Calculated properties

compound  system  theory  remark  result
Hf0.5Zr0.5O2 in the polar orthorhombic Pca2_1 structure with La replacing 6.25% and Ce replacing 3.12% of the cations, charge-balanced by vacancies on 1.56% of the O sites  zero external stress, single Zr15Hf14La2CeO63 SQS cell, lowest-lying free (unconstrained) switching path found, 32-f.u. cell  HSE06 on r2SCAN+rVV10 geometries  -  theoretical E_gap (at the transition state) 4.20 eV
N in-diffusion at the ferromagnetic Co(0001) surface  most weakly bound atom of a 4.2 atoms/nm² N adlayer (2 per cell), the rest remaining adsorbed, from its most stable subsurface site within 2.15 Å of the surface to its most stable site at a depth of 2.15–4.3 Å  RPBE on rescaled rev-vdW-DF2 geometries  not checked against measurements  effective barrier for the overall process, ZPE not included 1.35 eV
hydroxylated m-HfO2(-111) with 2.3 terminal and 2.3 bridging OH groups per nm²  band of the Hf-O stretch of OH bonded to two Hf (mixed with the bend of OH bonded to two Hf; the higher in wavenumber of 2 such; one mode per cell) at the reacting site before the step O-H* + O-Hf(OH)3* → (O)2Hf(OH)2* + H2O (earlier: HfCl4 binds at O-H and loses Cl as HCl, then H2O replaces the grafted group's Cl with OH, releasing HCl (three times)), simulation cell of 1.3 nm²  r2SCAN+rVV10  -  average length of the bonds undergoing the stretching vibration 2.080 angstrom; longitudinal Cartesian force constant between the bonded atoms 9.8 eV/Å²
α-cristobalite SiO2(101) with a single-silanol surface concentration of 4.9 × 10¹⁴ cm⁻²  reaction O-InEt2* + NH3 → O-InEt(NH2)* + C2H6 (co-reactant's ligand exchange; following O-H* + InEt3 → O-InEt2* + C2H6; the grafted In is bonded to one O and one OH of the surface), simulation cell of area 1.63 nm²  HSE06-D3(BJ)//r2SCAN+rVV10  -  theoretical pre-reaction bandgap of the thin slab with surface states included 5.28 eV; vacuum-referenced highest occupied level of the unreacted slab -6.46 eV; lowest unoccupied energy level of the starting slab with respect to vacuum -1.17 eV; theoretical E_gap (thin slab, incl. surface states, TS) 5.55 eV; theoretical final-state band gap Eg of the thin slab (with surface states, without any gas-phase product) 5.67 eV; energy of the slab's highest occupied state with respect to vacuum after reaction and desorption of any gaseous byproduct -6.89 eV
gaseous WOCl4(NCMe)  name: (acetonitrile)tetrachlorooxotungsten  PBE0-D3(BJ)//ωB97X-D3(BJ)  not checked against measurements; the ion may have a lower form  adiabatic EA (anion relaxes to weakly associated fragments) 3.34 eV
gaseous BH(OH)  name: hydrido(hydroxo)boron  binary-encounter-Bethe (BEB) theory on G0W0 levels//ωB97X-D3(BJ)  not checked against measurements  total EI cross section (70 eV) 4.33 Å²; total EI cross section (100 eV) 4.26 Å²; total EI cross section (200 eV) 3.46 Å²; total EI cross section (500 eV) 2.07 Å²; total EI cross section (1000 eV) 1.27 Å²
amorphous In2O3  In atom (bonded to 6 O; 3.28 Å from the defect) at an O vacancy holding two H (charge +2; as one H on metal and a hydroxyl; the missing O was bonded to 4 In; nearest metals In at 2.1 Å, In at 2.1 Å, In at 2.4 Å, In at 2.6 Å and In at 3.5 Å)  r2SCAN meta-GGA  such values missed their lab check, which had only other elements; a learned potential made the glass  C_Q(¹¹⁵In) -139 MHz; asymmetry parameter η of the electric field gradient tensor 0.68
gaseous SiF2  name: silicon difluoride  binary-encounter-Bethe (BEB) theory on G0W0 levels//ωB97X-D3(BJ)  not checked against measurements  electron-impact ionization rate constant (Maxwellian EEDF, Te = 2 eV) 6.1e-17 m³/s; electron-impact ionization rate constant (Maxwellian EEDF, Te = 3 eV) 5.9e-16 m³/s; electron-impact ionization rate constant (Maxwellian EEDF, Te = 5 eV) 4.5e-15 m³/s; electron-impact ionization rate constant (Maxwellian EEDF, Te = 10 eV) 2.8e-14 m³/s